## C₄H₇LiO₆ (space group P2₁/c, no. 14)
r2SCAN+rVV10 results
electron density of states mass: 7.6 m_e
effective density of conduction states at 300 K: 5.3e+20 per cm³
distance to the next conduction band: 0.00 eV
hole mass: 44 m_e
hole density of states mass: 21 m_e
effective density of valence states at 300 K: 2.4e+21 per cm³